DFT results

According to DFT (LDA), Sr2TiZrO6 (space group P4/mmm) has a computed electronic band gap of 1.8 eV.
At the SevenNet-l3i5+D3(BJ) (machine-learned potential) level, ordered GaTe0.5Se0.25S0.25 (space group P3m1) shows an elastic stiffness coefficient c44 of 6.07 GPa and a ν (Hill average) of 0.331.
At the DFT-HSE06 level, an atomically thin sheet of GeSSe shows a computed electronic band gap of 0.7 eV.
According to DFT-r2SCAN, MgY2O4 (space group I4/mmm) has a heat of formation of -3.5 eV per atom.
According to DFT-PBEsol, body-centered cubic V (pressure: 5 GPa) has a density of electronic states g(E) within roughly 0.2 eV on either side of the Fermi level of 1.668 states/eV per atom, an average electron speed at the Fermi level of 4.204 10⁵ m/s and a Tm of 2327 K. Experimentally, V (bcc, Im-3m) at ambient pressure has a melting point of 1890 °C, or 2163 K.
According to DFT-r2SCAN, Sc3GaH12 (space group R-3m) has a G_VRH of 15.09 GPa, a VRH Young's modulus of 38.34 GPa, an elastic stiffness coefficient c11 of 55.45 GPa, an elastic stiffness coefficient c12 of 18.15 GPa and an elastic stiffness coefficient c13 of 8.35 GPa.
According to DFT (LDA), GaInSiGeO7 (space group P1) has a computed direct gap Eg,dir of 2.515 eV.
At the TPSS level, ordered Mg0.75Zn0.25Te (space group P-43m) (ε_biax = +2% in the (111) plane) shows a hole eff. mass (directional harmonic avg.) of 0.370 m_e, a strain energy per atom of 4.471 meV per atom and an average in-plane stress (tensile positive) of 1.312 GPa.
At the MACE-MPA-0 (machine-learned potential) level, ordered HgS0.8Se0.2 (space group R3m) shows a heat of formation of -0.1 eV per atom.
According to r2SCAN+rVV10, ordered GeS0.25Se0.75 (space group Pm) (uniaxially strained by +1% along [100]) has an atomic volume of 23 Å^3/atom.
According to DFT-PBE, SiGe (space group Pmma) (+5.4% shear strain between [010] and [100]) (remark: doubtful: the gap is so narrow that the bands may be crossed or inverted) has a computed direct gap Eg,dir of 0.437 eV.
At the WC level, AuBiO2 (space group P4mm) (remark: doubtful: the average over energy may be far from the value at the Fermi level itself, and can even change the other way) shows a density of electronic states g(E) within roughly 0.2 eV on either side of the Fermi level of 0.190 states/eV per atom.